Computed values

PET-OMAD-S (machine-learned potential) run on AlBMo MAB phase (Cmcm, #63), neutral Al vacancy defect (Vac_Al), vs. pure elements, 30 atoms/cell finished: E_form = 1.31 eV
PBE+D3 run on ordered K0.5Rb0.5Au (Fm-3m, #225), neutral Rb vacancy defect (Vac_Rb), vs. pure elements, 32 atoms/cell (remark: doubtful: it includes the strain energy of another functional's geometry) finished: E_form = 3.25 eV
GGA-PBEsol run on Li2AuGa (F-43m), neutral Au-on-Li antisite (next to 4 Ga and 4 Li), 32-atom cell, from the pure elements (remark: doubtful) finished: E_form = 0.23 eV
MACE-MPA-0+D3(BJ) (machine-learned potential) run on Hg2GeO4 (Fddd), neutral Hg-on-Ge antisite, 28-atom cell, from the pure elements finished: E_form = 6.32 eV
GGA-PBE run on SiC4 (R3m), neutral C vacancy (site 7 of 8), 40-atom cell, Si-rich (remark: doubtful) finished: E_form = 2.14 eV
GGA-PBEsol run on GeMnO3 ilmenite, neutral Ge vacancy defect (Vac_Ge), vs. pure elements, 40 atoms/cell finished: E_form = 2.00 eV
GGA-PBEsol run on beta-O7Si2Y2, neutral Si vacancy defect (Vac_Si), vs. pure elements, 33 atoms/cell finished: E_form = 14.32 eV
r²SCAN run on willemite-II N4Si3 (I-43d, #220), neutral Si vacancy defect (Vac_Si), Si-rich limit, 28-atom supercell (remark: doubtful: it includes the strain energy of another functional's geometry) finished: E_form = 10.42 eV
GGA-PBE run on CsCl-type MgRh (Pm-3m, #221), neutral B in an interstitial position (B_i), Mg-rich limit, 32-atom supercell finished: E_form = 0.06 eV
GGA-PBEsol run on BFe2 (I4/mcm, #140), neutral B-on-Fe antisite (B_Fe), Fe-rich limit, 24-atom supercell finished: E_form = 2.84 eV
PET-MAD-S 1.6 (machine-learned potential) run on Ge2Sb2Se5, neutral Se vacancy (next to 3 Ge and 3 Sb) in a sheet, 36-atom cell, from the pure elements finished: E_form = 1.78 eV
PET-OMat-S (machine-learned potential) run on GeSi3C3Sn (P3m1), neutral C vacancy (next to 1 Si), 32-atom cell, from the pure elements finished: E_form = -0.44 eV
r²SCAN run on CdMgO6Zn4 (P3m1, #156), neutral Zn vacancy defect (Vac_Zn) (site 3 of 4), vs. pure elements, 36 atoms/cell finished: E_form = 5.79 eV
GGA-PBEsol run on AlNTi2 MAX phase, neutral Ti vacancy defect (Vac_Ti), vs. pure elements, 32 atoms/cell finished: E_form = 3.87 eV
GGA-PBEsol run on MoSi6W2 (Fmmm, #69), neutral Si-on-W antisite (Si_W), vs. pure elements, 27 atoms/cell finished: E_form = 4.50 eV
WC run on BaMnO3 (Pm-3m), neutral O interstitial, 40-atom cell, from the pure elements (remark: doubtful: it includes the strain energy of another functional's geometry) finished: E_form = 2.33 eV